Computed values

HSE06 + one-dimensional multiphonon theory predicts that a Cu dopant on a Zr site in baddeleyite (zirconium oxide) (total magnetization (μB): 1 for q = 0, 0 for q = -1) (remark: the spin is unsure; a lower electronic state was found; the host also self-traps holes; from an extrapolated curve; near or past the s-wave limit, so it only shows fast capture; such values missed their lab check badly, and real capture can be far faster) has a direct multiphonon hole capture cross-section at 300 K, charge state -1 of 3.1e-14 cm², a direct multiphonon hole capture cross-section at 150 K, charge state -1 of 7e-14 cm², a direct multiphonon hole capture cross-section at 450 K, charge state -1 of 1.9e-14 cm², a direct multiphonon hole capture coefficient at 300 K for the defect in charge state -1 of 2e-07 cm³/s and a thermal activation energy of σ<sub>p</sub> near 300 K, hole capture by the defect in charge state -1 of -0.03 eV.
HISS + one-dimensional multiphonon theory with HSE06 coupling gives a missing Sb atom in cubic gallium(III) antimonide (total magnetization (μB): 0 for q = +1, 1 for q = 0) (remark: one charge is never the lowest (negative U); the carrier changes its orbital on the way; one vibration describes it poorly; from an extrapolated curve; other routes probably dominate; such values missed their lab check badly, and real capture can be far faster) a σ<sub>n</sub> (direct multiphonon, 300 K, q = +1) of 8.3e-15 cm².
HSE06 + one-dimensional multiphonon theory predicts that the complex formed by a Ga dopant on a Hf site and a missing O atom in ordered Hf<sub>0.5</sub>Zr<sub>0.5</sub>O<sub>2</sub> (space group Pc) (2Hf+1Zr-coordinated O site (mean 2.11 Å), net spin polarization 1 μB in the 0 charge state and 0 μB in the -1 charge state) (remark: one charge is never the lowest (negative U); one vibration describes it poorly; the host also self-traps holes; other routes probably dominate; such values missed their lab check badly, and real capture can be far faster) has a direct multiphonon hole capture cross-section at 300 K, charge state -1 of 3.2e-22 cm², a direct multiphonon hole capture cross-section at 150 K, charge state -1 of 3.9e-23 cm², a direct multiphonon hole capture cross-section at 450 K, charge state -1 of 2.5e-21 cm², a direct multiphonon hole capture coefficient at 300 K for the defect in charge state -1 of 2.4e-15 cm³/s and a thermal activation energy of σ<sub>p</sub> near 300 K, hole capture by the defect in charge state -1 of 0.11 eV.
HSE06 + one-dimensional multiphonon theory gives the complex formed by a La dopant on a Hf site and interstitial Cu in monoclinic hafnium dioxide (space group P2<sub>1</sub>/c) (net spin moment: 0 μB for charge 0, 1 μB for charge -1, metastable defect configuration for charge 0) (remark: one charge is never the lowest (negative U); from an extrapolated curve; such values missed their lab check badly, and real capture can be far faster) a σ<sub>n</sub> (direct multiphonon, 300 K, q = 0) of 8.4e-15 cm², a σ<sub>n</sub> (direct multiphonon, 150 K, q = 0) of 6.7e-15 cm², a nonradiative electron capture coefficient at 300 K, direct multiphonon emission, for a center initially in charge state 0 of 7.9e-08 cm³/s and an E<sub>a</sub> of the electron capture cross section around 300 K, defect initially in charge state 0 of 0.01 eV.
HISS + one-dimensional multiphonon theory with HSE06 coupling predicts that Sn on Mg's site in MgO (space group Fm-3m) (net spin 0 μB at charge +2 and 1 μB at charge +1) (remark: one charge is never the lowest (negative U); from an extrapolated curve; near or past the s-wave limit, so it only shows fast capture; such values missed their lab check badly, and real capture can be far faster) has a σ<sub>n</sub> (direct multiphonon, 300 K, q = +2) of 2.2e-12 cm².
r2SCAN + one-dimensional multiphonon theory with HSE06 coupling predicts that a Mo dopant on a Zn site in wurtzite zinc monoxide (total magnetization (μB): 1 for q = +3, 2 for q = +2) (remark: from an extrapolated curve; other routes probably dominate; such values missed their lab check badly, and real capture can be far faster) has a σ<sub>n</sub> (direct multiphonon, 300 K, q = +3) of 4.1e-15 cm².
r2SCAN + one-dimensional multiphonon theory with HSE06 coupling gives the complex formed by a P dopant on a C site and a missing C atom in 4H-carborundum (space group P6<sub>3</sub>mc) (one C(h) and one C(k) site, total magnetic moment 1 μB in charge state +2 and 0 μB in charge state +1, metastable configuration for charge +2) (remark: from an extrapolated curve; other routes probably dominate; such values missed their lab check badly, and real capture can be far faster) a σ<sub>n</sub> (direct multiphonon, 300 K, q = +2) of 6.7e-21 cm².
HSE06 + one-dimensional multiphonon theory gives a N dopant on an O site in hafnium(IV) silicate (space group I4<sub>1</sub>/amd) (total magnetization (μB): 1 for q = 0, 0 for q = -1) (remark: from an extrapolated curve; other routes probably dominate; such values missed their lab check badly, and real capture can be far faster) a direct multiphonon hole capture cross-section at 300 K, charge state -1 of 4.3e-17 cm², a direct multiphonon hole capture cross-section at 150 K, charge state -1 of 1.9e-17 cm², a direct multiphonon hole capture cross-section at 450 K, charge state -1 of 1.2e-16 cm², a direct multiphonon hole capture coefficient at 300 K for the defect in charge state -1 of 2.6e-10 cm³/s and a thermal activation energy of σ<sub>p</sub> near 300 K, hole capture by the defect in charge state -1 of 0.06 eV.